Simulation summary

ωB97M-V//ωB97X-D3(BJ) gives gaseous CoCp(N2)⁻ (anion of: (cyclopentadienyl)(dinitrogen)cobalt) (remark: spin-contaminated) a ground-state spin multiplicity of 2.
ωB97M-V//ωB97X-D3(BJ) predicts that gaseous Se(OMe)⁺ (cation of: methoxoselenium) has a ground-state spin multiplicity of 3.
ωB97M-V//ωB97X-D3(BJ) predicts that gaseous Al(CH3CH)(C2H5)2 has a ground-state spin multiplicity of 2.
ωB97M-V//ωB97X-D3(BJ) predicts that gaseous SiCl(OEt) (name: chloro(ethoxo)silicon) has a ground-state spin multiplicity of 1.
ωB97M-V//ωB97X-D3(BJ) predicts that gaseous Mo(NtBu)(NH2) (name: amido(tert-butylimido)molybdenum) has a ground-state spin multiplicity of 4.
ωB97M-V//ωB97X-D3(BJ) gives gaseous Mn(EtCp)⁻ (anion of: (ethylcyclopentadienyl)manganese) a ground-state spin multiplicity of 6.
ωB97M-V//PBE0-D3(BJ) gives gaseous MoBr3 a ground-state spin multiplicity of 4.
ωB97M-V//ωB97X-D3(BJ) gives gaseous SF4Br⁻ (anion of: bromotetrafluorosulfur) a ground-state spin multiplicity of 1.
ωB97M-V//ωB97X-D3(BJ) predicts that gaseous RuO2(OSi(OH)3)2 has a ground-state spin multiplicity of 1.
ωB97M-V//ωB97X-D3(BJ) predicts that gaseous OsH2⁺ (cation of: osmium dihydride) has a ground-state spin multiplicity of 4.
ωB97M-V//PBE0-D3(BJ) predicts that gaseous PtBr3 has a ground-state spin multiplicity of 2.
ωB97M-V//PBE0-D3(BJ) predicts that gaseous TeF (remark: spin-orbit coupling is treated only roughly) has a ground-state spin multiplicity of 2.
ωB97M-V//ωB97X-D3(BJ) predicts that gaseous FeCpH(CO) (name: carbonyl(cyclopentadienyl)hydridoiron) has a ground-state spin multiplicity of 3.
ωB97M-V//ωB97X-D3(BJ) predicts that gaseous Fe(CO)3(N2)⁻ (anion of: tricarbonyl(dinitrogen)iron) has a ground-state spin multiplicity of 2.
ωB97M-V//ωB97X-D3(BJ) gives gaseous RuO(tmm)(CO)2 (tmm: trimethylenemethane) (remark: a species has a lower, rearranged form) a ground-state spin multiplicity of 3.
ωB97M-V//PBE0-D3(BJ) predicts that gaseous Co(acac)(C2H4)2 (acac: acetylacetonato) (remark: a ground state's spin is unsure) has a ground-state spin multiplicity of 3.
ωB97M-V//ωB97X-D3(BJ) predicts that gaseous PtBr2(CO)2⁺ (cation of: dibromodicarbonylplatinum) has a ground-state spin multiplicity of 2.
ωB97M-V//ωB97X-D3(BJ) predicts that gaseous NiCp(allyl)⁺ (rearranged, cation of: (allyl)(cyclopentadienyl)nickel) has a ground-state spin multiplicity of 2.
ωB97M-V//PBE0-D3(BJ) predicts that gaseous ZnCl has a ground-state spin multiplicity of 2.
ωB97M-V//ωB97X-D3(BJ) predicts that gaseous W(CO)4(SMe2)⁺ (cation of: tetracarbonyl(dimethyl sulfide)tungsten) has a ground-state spin multiplicity of 2.
ωB97M-V//ωB97X-D3(BJ) predicts that gaseous Mo(iPrCp)H2 (name: dihydrido(isopropylcyclopentadienyl)molybdenum) has a ground-state spin multiplicity of 4.
ωB97M-V//ωB97X-D3(BJ) predicts that gaseous Mo(PF3)2⁻ (anion of: bis(trifluorophosphine)molybdenum) has a ground-state spin multiplicity of 2.
ωB97M-V//PBE0-D3(BJ) gives gaseous ReCl5 a ground-state spin multiplicity of 3.
ωB97M-V//PBE0-D3(BJ) predicts that gaseous GeCp2 has a ground-state spin multiplicity of 1.